Calculated properties

formula, symmetry, system, method, remark, result, observed
In3GaTe2S2, F222, at 4.5 GPa, r2SCAN, "doubtful: the k-mesh, or the interpolation on it, may be too coarse", lattice constant a 6.874 angstrom; unit-cell parameter b 10.56 angstrom; c-axis lattice parameter 11.03 angstrom; mass density 6.085 g/cc; minimum first-shell coordination distance d_min of Ga 3.215 angstrom; d_max from Ga to its first coordination shell 3.437 angstrom, -
Sn3Si5C6Ge2, P3m1, -, r2SCAN+rVV10, -, lattice constant a 3.285 angstrom; c-axis lattice parameter 25.56 angstrom; mass density 4.962 g/cc; mean NN distance 2.012 angstrom; minimum first-shell coordination distance d_min of Si 1.861 angstrom, -
YRu₃AlBi intermetallic, "P6̄m2, no. 187", -, PBEsol, -, lattice constant a 5.623 angstrom; c-axis lattice parameter 4.053 angstrom; mass density 9.396 g/cc; mean NN distance 2.675 angstrom, -
CdMoO₆Te, "P4̄2₁m, no. 113", +3% [110] uniaxial strain, r2SCAN+rVV10, -, lattice constant a 5.314 angstrom; c-axis lattice parameter 8.935 angstrom; mass density 5.691 g/cc; mean NN distance 1.862 angstrom; minimum first-shell coordination distance d_min of Mo 1.713 angstrom; d_max from Mo to its first coordination shell 1.882 angstrom, "unstrained CdMoO6Te (tetragonal, P-421m): a = 5.284 Å, density 5.682 g/cm³ (calculated from X-ray cell)"